CuCl (space group #216), keeping the CuBr lattice | DFT (PBEsol) (remark: doubtful: the gap is so narrow that the bands may be inverted) | average electron effective mass 0.17 m_0; vs experimental value: unstrained CuCl (γ, F-43m): electron mass = 0.415 m_e